Calculated properties

PBE gives monoclinic CoPt4Ni3Si8 [Pm, #6] (uniaxial strain ∥ [001]: +0.8%) a density of states within about 0.4 eV of the Fermi level of 0.280 states/eV per atom, an energy relative to the unstrained cell of 0.463 meV/atom and a uniaxial stress, positive in tension of 1.435 GPa.
PBE gives Sn3SiO8 [Pmmm] (-2% biaxial strain in the (010) plane) an electron effective mass of 0.22 m_e.
PET-OMat-S (machine-learned potential) predicts that cubic Si3C5 [P-43m, #215] has a formation energy of 0.15 eV/atom.
PBE+U predicts that CoNi5O8 [F-43m] has a volume of 10.1 Å³/atom.